Formula  Symmetry  Case  experiment  Theory  Calculated E_gap [eV]
ilmenite-type sodium bismuthate(V)  -  structure from r2SCAN relaxation  band gap 2.53 eV  QSGW  4.2
YCd4O(BO3)3  Cm  -  -  revPBE  2.0